Crystal  Symmetry  System  Functional  Remark  Result
TiSn<sub>4</sub>S<sub>5</sub>Se<sub>5</sub>  Cm  -  HSE03  -  m<sub>e</sub>* 1.57 m₀
(101) PdNiSn<sub>4</sub> surface  P4/mmm  11.0 Å thick  HISS  -  electronic density of states near the Fermi level (within about 0.2 eV) 0.406 states/eV per atom
In<sub>3</sub>Ga<sub>2</sub>Sn<sub>2</sub>  C2/m  -  vdW-DF-C09  -  electronic density of states near the Fermi level (within about 0.2 eV) 0.417 states/eV per atom
Hf3Fe2Ni  P4/mmm  Co substituting for Ni, 1 in 4  r²SCAN+rVV10  -  substitutional energy 0.21 eV
Ba2CaS3  Immm  (100) surface, 8.6 Å film  N12-SX  -  computed minimum direct energy gap 3.093 eV
KPbP  P63mc  C substituting for P, 12.5% C  hybrid DFT (HSE06)  -  computed max. energy gap near E<sub>F</sub> 0.314 eV; computed occupied-unoccupied gap 0.314 eV; net μ<sub>spin</sub> per cell 1 μB; largest on-site spin moment 0.535 μB
(001) Ba<sub>2</sub>VO<sub>4</sub> surface  I4/mmm  19.9 Å thick  DFT-PBEsol  -  surface energy 0.36 J m⁻²
(11-20) Li<sub>2</sub>TlAsI<sub>6</sub> surface  R-3  10.8 Å thick  DFT (r2SCAN)  -  computed minimum direct energy gap 2.050 eV
NbPd<sub>9</sub>Al<sub>2</sub>  P4/mmm  neutral Al vacancy defect (Vac<sub>Al</sub>), 48 atoms per supercell, pure elements as reference  DFT-PBEsol  -  ΔE<sub>f</sub> 4.07 eV
Hf<sub>3</sub>Ti<sub>7</sub>Ga<sub>3</sub>Sb<sub>3</sub>  P-62m  neutral Sb interstitial (Sb<sub>i</sub>), 32-atom host supercell  DFT (r2SCAN)  -  electronic density of states near the Fermi level (within about 0.4 eV) 0.627 states/eV per atom
(10-10) HfAu<sub>2</sub>Al surface  P6<sub>3</sub>/mmc  3.8 Å thick  WC  -  electronic density of states near the Fermi level (within about 0.2 eV) 1.120 states/eV per atom
Zr6RhSb2  P31m  Pb substituting for Sb, 1 in 6  vdW-DF3-opt1  doubtful: it includes the strain energy of another functional's geometry  substitutional energy 1.36 eV
Sr2Ir2CuSi3  Amm2  -  PET-OMat-S (machine-learned potential)  -  formation energy from the elements -0.66 eV per atom
Rb<sub>2</sub>Mn<sub>3</sub>S<sub>4</sub>  C2/m  neutral Mn interstitial (Mn<sub>i</sub>), 36 atoms per supercell, pure elements as reference  SevenNet-l3i5 (machine-learned potential)  not the ground state  ΔE<sub>f</sub> 0.67 eV
(100) NbSiC<sub>2</sub> surface  Pmn2<sub>1</sub>  6.3 Å thick  hybrid DFT (HSE06)  -  ionization potential 4.47 eV
Nb<sub>2</sub>CN  P-6m2  neutral N-on-C antisite (N<sub>C</sub>), 32 atoms per supercell, pure elements as reference  hybrid DFT (HSE06)  doubtful: it includes the strain energy of another functional's geometry  ΔE<sub>f</sub> -1.35 eV
CdGa<sub>5</sub>Al<sub>5</sub>O<sub>16</sub>  Cm  -  DFT-PBEsol  -  Voigt–Reuss–Hill shear modulus 79.72 GPa; modulus of elasticity (Hill average) 209.2 GPa; Poisson's ratio (Voigt–Reuss–Hill average) 0.312
(101) Y<sub>5</sub>Pd<sub>4</sub>In surface  P4/mmm  3.4 Å thick  hybrid DFT (HSE06)  -  computed energy gap 0.00 eV
(110) Fe<sub>2</sub>Al surface  I4/mmm  10.1 Å thick  hybrid DFT (HSE06)  doubtful: it includes the strain energy of another functional's geometry  surface energy 1.84 J m⁻²
4Ha-TaSe<sub>2</sub>  -  C replacing Se (C<sub>Se</sub>) (site 1 of 4), 1-in-32 replacement  HSE06+D3(BJ)  doubtful: the cells may differ in a second way, such as a distortion that only some of them made, so their differences needn't come from the stated change  substitutional energy 2.63 eV
Pt<sub>3</sub>Ni  Pmmm  Cu replacing Ni (Cu<sub>Ni</sub>), 1-in-8 replacement  DFT (r2SCAN)  -  electronic density of states near the Fermi level (within about 0.4 eV) 1.161 states/eV per atom; DOS spin polarization near E<sub>F</sub> -28.99 %; net μ<sub>spin</sub> per cell 15.02 μB; largest on-site spin moment 0.984 μB
Ge<sub>2</sub>Te<sub>3</sub>  P-31m  freestanding sheet, 2 layers thick  hybrid DFT (HSE06)  -  work function 5.16 eV
Yb<sub>2</sub>CN<sub>2</sub>O<sub>2</sub>  P-3m1  S replacing N (S<sub>N</sub>), 1-in-8 replacement  r²SCAN+SOC  doubtful: it includes the strain energy of another functional's geometry  substitutional energy 0.35 eV
Sn<sub>8</sub>Bi<sub>2</sub>As<sub>3</sub>P  Pm  -  MACE-MPA-0 (machine-learned potential)  -  volume 27.2 Å^3/atom